DFT results

[r2SCAN+D3(BJ)-ATM] SrGeSb2O8 in C2/m: electron band mass = 0.39 m₀
[rVV10] triclinic Al2SnSi3O11 in P1: orientationally averaged effective hole mass (harmonic average) = 3.664 m₀, arithmetic mean of the Voigt and Reuss shear moduli = 30.82 GPa, VRH Young's modulus = 77.98 GPa, highest Gamma-point phonon wavenumber of the calculated cell = 1056 1/cm, isotropic Poisson ratio (VRH) = 0.265
[r2SCAN] SrPtZnAl2 in I4mm: ρ(300 K) = 19.5 μΩ cm
[PET-MAD-S 1.6+D3(BJ) (machine-learned potential)] trigonal ordered Mg0.125Cd0.5Hg0.375Te in P3m1: arithmetic mean of the Voigt and Reuss shear moduli = 13.14 GPa, VRH Young's modulus = 35.56 GPa, elastic stiffness coefficient c11 = 59.18 GPa, elastic stiffness coefficient c12 = 33.83 GPa, elastic stiffness coefficient c13 = 26.79 GPa, elastic stiffness coefficient c33 = 69.81 GPa
[MACE-MPA-0 (machine-learned potential)] orthorhombic W5Ag in Cmmm, -2% biaxial strain in the (001) plane: E_strained − E_unstrained = 18.38 meV per atom, average in-plane stress (σxx + σyy)/2 (tensile > 0) = -9.502 GPa
[PBEsol] Sr2Li2AsPO8 in Amm2: electron band mass = 0.56 m₀
[PBEsol+DMFT] tetragonal ordered ZrHf0.75Ti0.25Ge in I-42m: maximum long-time d-shell magnetic moment in the paramagnetic phase = 0.369 μB, highest instantaneous on-site magnetic moment of the d electrons = 1.661 μB, QP mass enhancement = 1.091
[MGGAC] trigonal ordered In0.375Ga0.625Se0.625S0.375 in P3m1: electron band mass = 0.85 m₀
[PBEsol] tetragonal K2SrSnS4 in I-42m, -1.5% biaxial strain in the (001) plane (remark: without LO-TO splitting): ω_max(Γ) = 324 1/cm
[r2SCAN+D4] monoclinic Mg5AsP7 in Cm: calculated band gap Eg = 0.74 eV
[LDA] cubic inverse perovskite Sr3GeO (remark: doubtful): lowest optical-branch frequency at the BZ center (negative for an imaginary mode) = 67.16 1/cm
[MACE-MPA-0 (machine-learned potential)] hexagonal Mg4IrNiIn2 in P-6m2: arithmetic mean of the Voigt and Reuss shear moduli = 27.69 GPa, VRH Young's modulus = 73.09 GPa, elastic stiffness coefficient c11 = 118.6 GPa, elastic stiffness coefficient c12 = 80.97 GPa, elastic stiffness coefficient c13 = 24.91 GPa, elastic stiffness coefficient c33 = 118.7 GPa
[DD-RSH-CAM] CsZnP in P63/mmc: calculated Eg (direct) = 1.618 eV
[r2SCAN] trigonal SrBiAsO6 in P312, -2.4% biaxial strain in the (0001) plane: calculated band gap Eg = 2.66 eV
[HSE06] trigonal HgPbS in P3m1: calculated Eg (direct) = 1.240 eV
[WC] zinc-blende gallium antimonide in F-43m, +2.4% biaxial strain in the (111) plane, other dimensions held: calculated band gap Eg = 0.00 eV; vs experimental value: unstrained GaSb (sphalerite, F-43m): band gap = 0.7 eV